Relaxed structures from a DFT study of interstitial Al in Al2O3 (R-3c)

They can include metastable forms, forms that only their symmetry keeps from distorting, and reference structures, such as a clean host or a free molecule. Many lattices were held, and may come from another functional. Learned potentials proposed many of the starting structures, and made any amorphous part.

A supercell with the defect (33 Al and 48 O atoms, charge -1), relaxed in r2SCAN:
81
Lattice="4.7596 8.2438 0 9.5191 0 0 4.7596 -2.7479 -8.6642" pbc="T T T"
Al 13.794 0.008 -8.625
Al 9.555 0.012 -8.467
Al 11.94 4.137 -8.41
Al 16.674 4.114 -8.437
O 7.943 -0.084 -7.719
O 12.214 -0.104 -7.693
O 10.352 -1.45 -7.618
O 10.241 1.532 -7.6
O 12.871 2.726 -7.593
O 8.158 2.835 -7.595
O 10.296 4.036 -7.573
O 15.044 4.047 -7.594
O 12.739 5.537 -7.558
O 17.383 5.621 -7.624
O 5.935 -1.587 -7.415
O 15.314 1.741 -7.412
Al 7.451 1.422 -6.752
Al 5.348 0.06 -6.675
Al 11.872 1.412 -6.717
Al 14.329 5.437 -6.726
Al 9.499 5.479 -6.697
Al 11.826 -1.381 -6.289
Al 9.593 2.825 -6.272
Al 7.307 -1.552 -6.216
Al 14.348 2.756 -6.166
O 6.926 0.1 -5.591
O 3.832 -1.684 -5.357
O 8.895 -1.528 -5.394
O 11.148 0.12 -5.404
O 8.755 1.482 -5.411
O 11.129 2.706 -5.389
O 8.812 4.21 -5.409
O 13.566 4.238 -5.387
O 15.736 5.458 -5.422
O 13.164 1.593 -5.333
O 6.459 2.658 -5.304
O 10.997 5.486 -5.317
Al 9.506 0.017 -4.582
Al 7.176 4.136 -4.561
Al 4.525 -0.001 -4.538
Al 11.913 4.126 -4.533
Al 7.101 1.361 -4.117
Al 11.828 1.433 -4.076
Al 9.507 5.496 -4.078
Al 14.297 5.496 -4.08
O 8.049 -0.009 -3.278
O 3.222 0.017 -3.229
O 5.462 1.247 -3.245
O 10.217 1.254 -3.239
O 7.867 2.861 -3.239
O 12.6 2.893 -3.225
O 5.666 4.13 -3.236
O 10.43 4.143 -3.233
O 7.84 5.377 -3.23
O 12.635 5.397 -3.239
O 10.195 6.971 -3.223
O 15.003 6.985 -3.23
Al 9.529 2.764 -2.462
Al 4.733 2.739 -2.424
Al 7.117 6.865 -2.378
Al 11.872 6.866 -2.431
Al 7.093 4.131 -1.964
Al 4.729 -0.01 -1.933
Al 9.504 -0.001 -1.933
Al 11.89 4.115 -1.903
O 8.652 1.459 -1.155
O 10.95 2.723 -1.177
O 6.377 -0.156 -1.117
O 1.635 -0.097 -1.059
O 4.008 1.476 -1.126
O 6.167 2.731 -1.141
O 4.04 4.041 -1.104
O 8.743 4.074 -1.142
O 6.409 5.617 -1.081
O 11.179 5.6 -1.072
O 8.591 6.863 -1.08
O 13.352 6.882 -1.095
Al 6.988 1.3 -0.267
Al 2.349 1.436 -0.244
Al 4.778 5.519 -0.25
Al 9.559 5.5 -0.181

A supercell with the defect (33 Al and 48 O atoms, charge -1), relaxed in HSE06:
81
Lattice="4.7596 8.2438 0 9.5191 0 0 4.7596 -2.7479 -8.6642" pbc="T T T"
Al 13.799 0.009 -8.626
Al 9.555 0.012 -8.466
Al 11.939 4.138 -8.409
Al 16.673 4.113 -8.436
O 7.942 -0.085 -7.722
O 12.216 -0.106 -7.688
O 10.353 -1.45 -7.618
O 10.241 1.532 -7.601
O 12.869 2.728 -7.596
O 8.157 2.833 -7.596
O 10.294 4.034 -7.574
O 15.043 4.048 -7.595
O 12.738 5.537 -7.557
O 17.381 5.619 -7.627
O 5.933 -1.589 -7.414
O 15.31 1.743 -7.408
Al 7.45 1.419 -6.755
Al 5.339 0.059 -6.667
Al 11.873 1.414 -6.719
Al 14.329 5.437 -6.727
Al 9.496 5.477 -6.699
Al 11.826 -1.381 -6.287
Al 9.593 2.824 -6.271
Al 7.305 -1.555 -6.215
Al 14.35 2.759 -6.164
O 6.928 0.1 -5.591
O 3.835 -1.689 -5.366
O 8.894 -1.528 -5.394
O 11.148 0.12 -5.403
O 8.754 1.482 -5.413
O 11.129 2.705 -5.39
O 8.812 4.208 -5.409
O 13.567 4.239 -5.387
O 15.736 5.458 -5.422
O 13.164 1.594 -5.34
O 6.459 2.658 -5.301
O 10.998 5.484 -5.316
Al 9.505 0.018 -4.584
Al 7.176 4.137 -4.562
Al 4.533 -0.001 -4.527
Al 11.914 4.125 -4.535
Al 7.102 1.363 -4.116
Al 11.829 1.433 -4.079
Al 9.508 5.495 -4.079
Al 14.298 5.496 -4.078
O 8.05 -0.008 -3.277
O 3.224 0.018 -3.229
O 5.465 1.248 -3.241
O 10.218 1.254 -3.24
O 7.868 2.863 -3.239
O 12.601 2.893 -3.227
O 5.667 4.131 -3.235
O 10.43 4.143 -3.234
O 7.841 5.378 -3.231
O 12.635 5.397 -3.238
O 10.195 6.97 -3.221
O 15.003 6.986 -3.23
Al 9.53 2.764 -2.466
Al 4.734 2.74 -2.423
Al 7.116 6.865 -2.38
Al 11.873 6.866 -2.432
Al 7.094 4.132 -1.963
Al 4.729 -0.009 -1.927
Al 9.504 -0.001 -1.933
Al 11.89 4.115 -1.903
O 8.653 1.459 -1.156
O 10.95 2.723 -1.179
O 6.377 -0.156 -1.116
O 1.634 -0.096 -1.06
O 4.008 1.476 -1.125
O 6.168 2.732 -1.138
O 4.04 4.041 -1.105
O 8.743 4.075 -1.141
O 6.408 5.618 -1.083
O 11.178 5.599 -1.071
O 8.589 6.864 -1.079
O 13.351 6.882 -1.096
Al 6.989 1.299 -0.266
Al 4.778 5.519 -0.252
Al 2.348 1.438 -0.245
Al 9.557 5.502 -0.181

A supercell with the defect (33 Al and 48 O atoms, charge -1), relaxed in PBEsol:
81
Lattice="4.7596 8.2438 0 9.5191 0 0 4.7596 -2.7479 -8.6642" pbc="T T T"
Al 13.828 0.005 -8.634
Al 9.557 0.013 -8.457
Al 11.938 4.135 -8.409
Al 16.671 4.116 -8.435
O 7.937 -0.092 -7.702
O 12.215 -0.096 -7.704
O 10.355 -1.449 -7.618
O 10.238 1.535 -7.596
O 12.872 2.728 -7.592
O 8.156 2.837 -7.593
O 10.294 4.036 -7.575
O 15.04 4.042 -7.593
O 12.738 5.543 -7.568
O 17.383 5.625 -7.626
O 5.928 -1.584 -7.43
O 15.307 1.733 -7.44
Al 5.319 0.056 -6.653
Al 7.438 1.426 -6.747
Al 11.88 1.412 -6.719
Al 14.329 5.437 -6.727
Al 9.497 5.481 -6.702
Al 11.832 -1.375 -6.292
Al 9.593 2.823 -6.271
Al 7.31 -1.544 -6.225
Al 14.347 2.758 -6.175
O 6.915 0.097 -5.57
O 3.838 -1.681 -5.359
O 8.899 -1.527 -5.398
O 11.154 0.123 -5.404
O 8.75 1.483 -5.402
O 11.132 2.703 -5.389
O 8.814 4.211 -5.408
O 13.565 4.242 -5.391
O 15.738 5.459 -5.425
O 13.173 1.6 -5.326
O 6.464 2.65 -5.321
O 10.996 5.491 -5.324
Al 9.506 0.016 -4.586
Al 7.175 4.136 -4.568
Al 4.544 0.006 -4.509
Al 11.914 4.128 -4.539
Al 7.104 1.36 -4.112
Al 11.828 1.432 -4.073
Al 9.507 5.497 -4.078
Al 14.298 5.496 -4.08
O 8.052 -0.012 -3.276
O 3.222 0.023 -3.217
O 5.466 1.248 -3.235
O 10.216 1.252 -3.239
O 7.861 2.864 -3.245
O 12.597 2.893 -3.219
O 5.666 4.127 -3.242
O 10.433 4.144 -3.236
O 7.839 5.378 -3.233
O 12.636 5.395 -3.24
O 10.193 6.973 -3.218
O 15.003 6.987 -3.233
Al 9.523 2.764 -2.474
Al 4.731 2.742 -2.422
Al 7.117 6.864 -2.381
Al 11.874 6.864 -2.433
Al 7.092 4.13 -1.963
Al 4.728 -0.009 -1.916
Al 9.504 -0.003 -1.933
Al 11.887 4.114 -1.9
O 8.649 1.46 -1.17
O 10.935 2.722 -1.165
O 8.749 4.078 -1.154
O 6.379 -0.159 -1.113
O 1.635 -0.101 -1.061
O 4.008 1.481 -1.119
O 6.166 2.735 -1.143
O 4.037 4.038 -1.098
O 6.409 5.616 -1.081
O 11.18 5.602 -1.076
O 8.589 6.859 -1.078
O 13.35 6.881 -1.095
Al 6.995 1.306 -0.273
Al 4.776 5.52 -0.251
Al 2.35 1.431 -0.244
Al 9.557 5.496 -0.189

A supercell with the defect (33 Al and 48 O atoms, charge -1), relaxed in RPBE:
81
Lattice="4.7596 8.2438 0 9.5191 0 0 4.7596 -2.7479 -8.6642" pbc="T T T"
Al 13.834 0.007 -8.633
Al 9.557 0.013 -8.456
Al 11.938 4.134 -8.41
Al 16.672 4.116 -8.436
O 7.939 -0.091 -7.699
O 12.217 -0.095 -7.703
O 10.351 -1.449 -7.619
O 10.241 1.53 -7.596
O 12.868 2.728 -7.593
O 8.151 2.836 -7.591
O 10.296 4.038 -7.576
O 15.043 4.046 -7.594
O 12.738 5.54 -7.569
O 17.386 5.622 -7.627
O 5.919 -1.585 -7.438
O 15.31 1.731 -7.447
Al 5.31 0.058 -6.652
Al 7.437 1.423 -6.745
Al 11.883 1.411 -6.718
Al 14.329 5.438 -6.727
Al 9.495 5.481 -6.703
Al 11.832 -1.373 -6.293
Al 9.592 2.822 -6.272
Al 7.306 -1.543 -6.228
Al 14.348 2.755 -6.177
O 6.911 0.092 -5.562
O 3.838 -1.675 -5.36
O 8.896 -1.524 -5.399
O 11.152 0.12 -5.403
O 8.752 1.482 -5.402
O 11.13 2.708 -5.389
O 8.811 4.209 -5.408
O 13.564 4.238 -5.391
O 15.742 5.46 -5.425
O 13.175 1.602 -5.325
O 6.462 2.653 -5.322
O 10.999 5.492 -5.326
Al 9.506 0.015 -4.585
Al 7.175 4.136 -4.568
Al 4.546 0.009 -4.512
Al 11.915 4.128 -4.539
Al 7.103 1.359 -4.112
Al 11.828 1.432 -4.074
Al 9.508 5.499 -4.08
Al 14.298 5.497 -4.081
O 8.049 -0.01 -3.273
O 3.22 0.022 -3.22
O 5.467 1.252 -3.239
O 10.22 1.256 -3.237
O 7.863 2.859 -3.244
O 12.596 2.89 -3.216
O 5.662 4.127 -3.242
O 10.429 4.145 -3.235
O 7.842 5.381 -3.233
O 12.638 5.399 -3.241
O 10.198 6.974 -3.224
O 15.006 6.983 -3.234
Al 9.523 2.765 -2.472
Al 4.731 2.742 -2.422
Al 7.118 6.864 -2.382
Al 11.875 6.865 -2.434
Al 7.092 4.13 -1.962
Al 4.728 -0.008 -1.918
Al 9.506 -0.003 -1.932
Al 11.886 4.114 -1.898
O 8.654 1.456 -1.163
O 10.935 2.726 -1.156
O 8.747 4.08 -1.151
O 6.377 -0.153 -1.115
O 1.634 -0.097 -1.062
O 4.004 1.477 -1.119
O 6.169 2.733 -1.145
O 4.034 4.042 -1.097
O 6.407 5.612 -1.081
O 11.177 5.601 -1.078
O 8.594 6.859 -1.08
O 13.355 6.88 -1.095
Al 6.997 1.306 -0.272
Al 4.776 5.519 -0.25
Al 2.349 1.431 -0.244
Al 9.557 5.495 -0.189
